[r2SCAN] pseudobrookite Sc2TiO5: ΔE_f = -3.67 eV per atom